Crystal  Space group  Theory  Result
monoclinic N2TiZr2  C2/m  r2SCAN  mean Bader basin volume (Zr) 14.2 Å³; mean Bader basin volume (Ti) 14.2 Å³; mean Bader basin volume (N) 12.4 Å³
tetragonal Ca5In4Sb5  P4nc  r2SCAN+rVV10  formation energy -0.76 eV per atom